DFT results

We ran DD-r2SCAN on the Hᵢ-Ba_Hf complex in monoclinic HfO₂ (#14) (most favourable atomic arrangement for each defect charge) (remark: not checked against measurements) and found that its V_rel (q = -1, EF = VBM) is 19.6 Å^3, its relaxation volume in charge state -1 with the Fermi level at the conduction band minimum is 18.3 Å^3, its change in formation energy per unit tensile biaxial strain in the (001) plane for charge state -1 with the Fermi level at the valence band maximum is -456 meV/% and its strain coefficient of the formation energy for uniaxial stress along [100], tension positive, charge state q = -1, EF = VBM is -172 meV/%.
We ran DFT-r2SCAN on the Hᵢ-N_O complex in α-quartz GeO₂ (#152) (most favourable atomic arrangement for each defect charge) (remark: not checked against measurements) and found that its V_rel (q = +1, EF = VBM) is 0.9 Å^3 and its relaxation volume in charge state +1 with the Fermi level at the conduction band minimum is 7.6 Å^3.
When W on In's site next to interstitial O in bixbyite In2O3 (Ia-3) (in its lowest form at each charge) is calculated with DD-r2SCAN (remark: not checked against measurements), the V_rel (q = +1, EF = VBM) is 1.4 Å^3, the relaxation volume in charge state +1 with the Fermi level at the conduction band minimum is 7.1 Å^3, the min. slope of formation energy vs. (001) biaxial tensile strain across orientational variants of the defect, q = +1, EF = VBM is -39 meV/%, the largest (most positive) strain derivative of the formation energy among defect orientations, (001) biaxial tension, charge state +1, Fermi level at the valence band maximum is -2 meV/%, the strain sensitivity of the defect formation energy under [110] uniaxial tensile stress, signed minimum over orientations (q = +1, Fermi level at VBM) is -41 meV/% and the max. dE_f/dε over orientations (uniaxial stress ∥ [110], tensile ε > 0, q = +1, EF = E_VBM) is 40 meV/%.
We ran DD-r2SCAN on the Gaᵢ-C_O complex in monoclinic Ga₂O₃ (most favourable atomic arrangement for each defect charge) (remark: not checked against measurements) and found that its V_rel (q = +1, EF = VBM) is 20.9 Å^3, its relaxation volume in charge state +1 with the Fermi level at the conduction band minimum is 28.1 Å^3, its change in formation energy per unit tensile biaxial strain in the (001) plane for charge state +1 with the Fermi level at the valence band maximum is -312 meV/% and its strain coefficient of the formation energy for uniaxial stress along [100], tension positive, charge state q = +1, EF = VBM is -151 meV/%.
We ran DFT-HSE06 on the Si_C-Ga_Si complex in 4H-SiC (most favourable atomic arrangement for each defect charge) (remark: the pair may not be bound; not checked against measurements) and found that its V_rel (q = -1, EF = VBM) is 19.3 Å^3, its relaxation volume in charge state -1 with the Fermi level at the conduction band minimum is 19.0 Å^3, its change in formation energy per unit tensile biaxial strain in the (001) plane for charge state -1 with the Fermi level at the valence band maximum is -463 meV/%, its strain sensitivity of the defect formation energy under [100] uniaxial tensile stress, signed minimum over orientations (q = -1, Fermi level at VBM) is -197 meV/% and its max. dE_f/dε over orientations (uniaxial stress ∥ [100], tensile ε > 0, q = -1, EF = E_VBM) is -176 meV/%.
When the V_Ga-N_P complex in GaP (most favourable atomic arrangement for each defect charge) is calculated with DD-r2SCAN (remark: not checked against measurements), the V_rel (q = -3, EF = VBM) is -24.0 Å^3, the relaxation volume in charge state -3 with the Fermi level at the conduction band minimum is -15.4 Å^3, the change in formation energy per unit tensile biaxial strain in the (001) plane for charge state -3 with the Fermi level at the valence band maximum is 156 meV/%, the strain sensitivity of the defect formation energy under [110] uniaxial tensile stress, signed minimum over orientations (q = -3, Fermi level at VBM) is 53 meV/% and the max. dE_f/dε over orientations (uniaxial stress ∥ [110], tensile ε > 0, q = -3, EF = E_VBM) is 100 meV/%.
When N on O's site next to a vacancy of O in rhombohedral LaAlO3 (R-3c) (in its lowest form at each charge) is calculated with DFT-r2SCAN (remark: rough, as the host's stress is far from linear; not checked against measurements), the V_rel (q = -1, EF = VBM) is 1.4 Å^3, the relaxation volume in charge state -1 with the Fermi level at the conduction band minimum is 2.3 Å^3, the change in formation energy per unit tensile biaxial strain in the (001) plane for charge state -1 with the Fermi level at the valence band maximum is -1 meV/%, the strain sensitivity of the defect formation energy under [100] uniaxial tensile stress, signed minimum over orientations (q = -1, Fermi level at VBM) is -74 meV/% and the max. dE_f/dε over orientations (uniaxial stress ∥ [100], tensile ε > 0, q = -1, EF = E_VBM) is 44 meV/%.
When the Oᵢ defect in orthorhombic NiSi (#62) (another low-energy site, O next to 3 Si, host Ni displaced off lattice sites, 1.17 Å from the nearest ideal Ni site) is calculated with DFT-r2SCAN (remark: rough, from a coarse k-mesh), the V_rel is 10.9 Å^3.
When the V_O-F_O complex in cubic Sc₂O₃ (at the lowest point of the migration energy curve) is calculated with DFT-HSE06 (remark: the pair may not be bound; a rival form or path lies close; not checked against measurements), the V_rel (q = +3, EF = VBM) is 5.2 Å^3 and the relaxation volume in charge state +3 with the Fermi level at the conduction band minimum is 9.1 Å^3.
We ran DFT-HSE06 on the V_P-N_P complex in InP (most favourable atomic arrangement for each defect charge) (remark: an unsure charge correction) and found that its V_rel (q = +3, EF = VBM) is 3.3 Å^3 and its relaxation volume in charge state +3 with the Fermi level at the conduction band minimum is 45.9 Å^3.
When the Niᵢ defect in fluorite CaF₂ (at the lowest point of the migration energy curve) is calculated with DFT-HSE06 (remark: a rival form or path lies close; not checked against measurements), the V_rel (q = +2, EF = VBM) is 21.0 Å^3 and the relaxation volume in charge state +2 with the Fermi level at the conduction band minimum is 45.4 Å^3.
We ran DD-r2SCAN on the Sc_Al-O_N complex in AlN (most favourable atomic arrangement for each defect charge) (remark: not checked against measurements) and found that its V_rel (q = +1, EF = VBM) is 5.5 Å^3, its relaxation volume in charge state +1 with the Fermi level at the conduction band minimum is 12.5 Å^3, its change in formation energy per unit tensile biaxial strain in the (001) plane for charge state +1 with the Fermi level at the valence band maximum is -75 meV/%, its strain sensitivity of the defect formation energy under [100] uniaxial tensile stress, signed minimum over orientations (q = +1, Fermi level at VBM) is -37 meV/% and its max. dE_f/dε over orientations (uniaxial stress ∥ [100], tensile ε > 0, q = +1, EF = E_VBM) is -6 meV/%.